Calculated properties

According to r2SCAN+rVV10 with HSE06 band edges, a Sr3Ti2O7 (001)/Cu2ZnSnS4 (001) junction, lattice match 2 has a valence offset (film less substrate) of -1.66 eV and a conduction offset (film less substrate) of 0.459 eV.